First-principles data

## titanium nitride [#225], periodically ordered alloy containing 1 Co_Ti per 8 Ti lattice sites, neutral Ti7CoN8 cell of symmetry Fm-3m
PBEsol results
mean lattice constant a (of the host's cell): 4.196 Å

## germanium [#227], periodically ordered alloy containing 1 Sn_Ge per 16 Ge lattice sites, neutral Ge15Sn cell of symmetry F-43m
PBEsol results
mean lattice constant a (of the host's cell): 5.734 Å

## W [Im-3m], ordered alloy with Bi on 1 of 16 W sites, neutral W15Bi cell of symmetry Pm-3m
PBEsol results
mean lattice constant a (of the host's cell): 3.179 Å

## indium phosphide [#216], periodically ordered alloy containing 1 Ge_In per 8 In lattice sites, neutral In7GeP8 cell of symmetry F-43m
PBEsol results
mean lattice constant a (of the host's cell): 5.854 Å

## copper [#225], periodically ordered alloy containing 1 Zn_Cu per 16 Cu lattice sites, neutral Cu15Zn cell of symmetry Im-3m
PBEsol results
mean lattice constant a (of the host's cell): 3.575 Å

## ruthenium [#194], periodically ordered alloy containing 1 Mg_Ru per 16 Ru lattice sites, neutral Ru15Mg cell of symmetry P-6m2
RPBE results
mean lattice constant a (of the host's cell): 2.743 Å
mean lattice constant c (of the host's cell): 4.340 Å

## molybdenum [#229], periodically ordered alloy containing 1 Zn_Mo per 16 Mo lattice sites, neutral Mo15Zn cell of symmetry Pm-3m
r2SCAN results
mean lattice constant a (of the host's cell): 3.145 Å